compound & space group & method & energy relative to the I-4 order [meV/atom] \\
\hline
ordered Sn$_{0.25}$Ge$_{0.625}$Si$_{0.125}$ & Aem2, No. 39 & SevenNet-l3i5+D3(BJ) (machine-learned potential) & 3.015 \\